Computed values

crystal	system	theory	remark	result
methylated a-SiO2 representing SiOCH, with surface densities of 2.8 nm⁻² for Si-CH3 and 1.4 nm⁻² for OH	reaction O-H* + MoOCl4 → O-MoCl4(OH)*, 1.45 nm² supercell, gas pressure 10 Pa	transition-state theory on optB88-vdW//r2SCAN+rVV10	r2SCAN+rVV10 missed its lab check on sticking probabilities; one patch of a glass that a learned potential made; the product can fall back, so it assumes a further step that takes 1 s; the slab may have a lower form; with estimated vibrations	lg(r_net / s⁻¹) per site, competing pathways excluded, T = 150 °C -12.2; lg(r_net / s⁻¹) per site, competing pathways excluded, T = 250 °C -12.5; lg(r_net / s⁻¹) per site, competing pathways excluded, T = 350 °C -12.8; lg(r_net / s⁻¹) per site, competing pathways excluded, T = 450 °C -12.9
a-Al2O3 with an OH site density of 7.2 sites/nm²	reaction O-H* + Ru(EtCp)(NC4H4) → O-Ru(NC4H4)* + EtCpH (Ru(EtCp)(NC4H4) = (ethylcyclopentadienyl)(pyrrolyl)ruthenium), 1.11 nm² supercell, gas pressure 10 Pa	transition-state theory on r2SCAN+rVV10	this method missed its lab check on sticking probabilities; a lower path may exist; an upper limit; one patch of a glass that a learned potential made; the slab has a lower form; with estimated vibrations	lg(r_net / s⁻¹) per site, competing pathways excluded, T = 150 °C -21.9; lg(r_net / s⁻¹) per site, competing pathways excluded, T = 250 °C -14.4; lg(r_net / s⁻¹) per site, competing pathways excluded, T = 350 °C -9.6; lg(r_net / s⁻¹) per site, competing pathways excluded, T = 450 °C -7.7
bare Ru(0001)	reaction [C3H8N]* + Hf(NMe2)4 → NMe2* + [C3H8N]Hf(NMe2)3* (Hf(NMe2)4 = tetrakis(dimethylamido)hafnium) at a full inhibitor layer of trimethylamine (bound by NMe3 → C3H8N* + ½ H2; 3.2 per nm²), 1.57 nm² cell, gas at 10 Pa	transition-state theory on optB88-vdW//r2SCAN+rVV10	not checked against measurements; from a constrained structure, not a true saddle; the product can fall back, so it assumes a further step that takes 1 s; the true top may be higher; with estimated vibrations	lg(r_net / s⁻¹) per site, competing pathways excluded, T = 150 °C -23.9; lg(r_net / s⁻¹) per site, competing pathways excluded, T = 250 °C -23.2; lg(r_net / s⁻¹) per site, competing pathways excluded, T = 350 °C -22.7
bare W(110)	reaction [C4H7O]* + Hf(NEtMe)4 → NEtMe* + [C4H7O]Hf(NEtMe)3* (Hf(NEtMe)4 = tetrakis(ethylmethylamido)hafnium) at a full inhibitor layer of butanal (bound by butanal → C4H7O* + ½ H2; 4.0 per nm²), less one molecule per cell,, 1.48 nm² cell, gas at 10 Pa	transition-state theory on r2SCAN+rVV10	not checked against measurements; from a constrained structure, not a true saddle; the product can fall back, so it assumes a further step that takes 1 s; with estimated vibrations	lg(r_net / s⁻¹) per site, competing pathways excluded, T = 150 °C -20.8; lg(r_net / s⁻¹) per site, competing pathways excluded, T = 250 °C -18.2; lg(r_net / s⁻¹) per site, competing pathways excluded, T = 350 °C -17.5
amorphous Si3N4 with 4.3 F and 4.3 NH per nm²	reaction N-H* + Hf(NMe2)4 → N-Hf(NMe2)3* + HNMe2 (Hf(NMe2)4 = tetrakis(dimethylamido)hafnium), 1.16 nm² cell, gas at 10 Pa	transition-state theory on rev-vdW-DF2//r2SCAN+rVV10	this method missed its lab check on sticking probabilities; crowded by its periodic images; its edge-sharing tetrahedra may be unusually reactive; one patch of a glass that a learned potential made; the slab has a lower form; with estimated vibrations	lg(r_net / s⁻¹) per site, competing pathways excluded, T = 150 °C 1.0; lg(r_net / s⁻¹) per site, competing pathways excluded, T = 250 °C -0.3; lg(r_net / s⁻¹) per site, competing pathways excluded, T = 350 °C -1.2; lg(r_net / s⁻¹) per site, competing pathways excluded, T = 450 °C -1.9
amorphous HfO2 with 6.7 OH per nm²	reaction HfCp(NMe2)3 → HfCp(NMe2)3* (between the inhibitors; HfCp(NMe2)3 = (cyclopentadienyl)tris(dimethylamido)hafnium) at a full inhibitor layer of 1,3-dimethylimidazol-2-ylidene (bound by IMe + H* → C5H9N2*; 0.8 per nm²), 1.19 nm² cell, gas at 10 Pa	transition-state theory on r2SCAN+rVV10	not checked against measurements; from a constrained structure, not a true saddle; one patch of a glass that a learned potential made; the product can fall back, so it assumes a further step that takes 1 s; the top may be a constrained point on the way into the layer; with estimated vibrations	lg(r_net / s⁻¹) per site, competing pathways excluded, T = 150 °C 2.2; lg(r_net / s⁻¹) per site, competing pathways excluded, T = 250 °C -2.1; lg(r_net / s⁻¹) per site, competing pathways excluded, T = 350 °C -5.0
pristine (100) surface of TiN	reaction W(CO)6 → W(CO)5* + CO* at a full inhibitor layer of butanethiol (bound by BuSH → C4H9S* + ½ H2; 5.6 per nm²), less one molecule per cell,, 1.78 nm² supercell, gas pressure 10 Pa	transition-state theory on r2SCAN+rVV10	not checked against measurements; a structure isn't fully relaxed; an unconfirmed saddle; other bonds change too; the product can fall back, so it assumes a further step that takes 1 s; the reference layer relaxed to a lower form; with estimated vibrations	lg(r_net / s⁻¹) per site, competing pathways excluded, T = 150 °C -30.4; lg(r_net / s⁻¹) per site, competing pathways excluded, T = 250 °C -25.1; lg(r_net / s⁻¹) per site, competing pathways excluded, T = 350 °C -23.0